Simulation summary

formula & space group & method & remark & energy of mixing from LiAlO2 and LiGaO2 in the R-3m structure [meV/atom] \\
\hline
Li$_{3}$Al$_{2}$GaO$_{6}$ & C2/m, No. 12 & LDA & doubtful: it includes the strain energy of another functional's geometry & 7.641 \\